At the rev-vdW-DF2 level, an ordered monolayer of the alkyne C10H18 (R-C≡CH → RCC* + ½ H2, R = octyl) on clean Mo(110) (3.58 molecules/nm², 1 per cell) (remark: this kind of calculation missed its lab check; such tilts were far too large) shows a tilt of the tails from the surface normal of 50 degrees.
According to rev-vdW-DF2, an ordered monolayer of the carboxylic acid C19H38O2 (R-COOH → RCOO* + H*, R = octadecyl, H* on a surface anion) on bare monoclinic HfO2(-111) (2.29 molecules per nm², 1 per cell) (remark: this kind of calculation missed its lab check; such tilts were far too large) has a tilt of the tails from the surface normal of 67 degrees.
According to rev-vdW-DF2, an ordered monolayer of the sulfonic acid C12H26O3S (R-SO3H → RSO3* + ½ H2, R = dodecyl) on clean Cu(111) (4.55 molecules/nm², 1 per cell) (remark: this kind of calculation missed its lab check; such tilts were far too large) has a tilt of the tails from the surface normal of 38 degrees.
According to rev-vdW-DF2, an ordered monolayer of the thiol C7H8S (R-SH → RS* + ½ H2, R = benzyl) on clean Ru(0001) (3.17 molecules/nm², 1 per cell) (remark: this kind of calculation missed its lab check; such tilts were far too large) has a tilt of the tails from the surface normal of 63 degrees.
At the rev-vdW-DF2 level, an ordered monolayer of the phosphonic acid C8H19O3P (R-PO(OH)2 → RPO3H* + ½ H2, R = octyl) on clean Co(0001) (3.17 molecules/nm², 1 per cell) (remark: this kind of calculation missed its lab check; such tilts were far too large) shows a tilt of the tails from the surface normal of 58 degrees.
According to rev-vdW-DF2, an ordered monolayer of the thiol C11H25NS (R-SH → RS* + H*, R = 11-aminoundecyl, H* on a surface anion) on bare Cu2O(111) surface (3.23 molecules/nm², 1 per cell) (remark: this kind of calculation missed its lab check; such tilts were far too large; a non-stoichiometric surface may be more stable; includes a rearrangement of the surface) has a tilt of the tails from the surface normal of 52 degrees.
According to rev-vdW-DF2, an ordered monolayer of the thiol C8H18S (R-SH → RS* + ½ H2, R = octyl) on bare W(110) (4.72 molecules per nm², 1 per cell) (remark: this kind of calculation missed its lab check; such tilts were far too large) has a tilt of the tails from the surface normal of 35 degrees.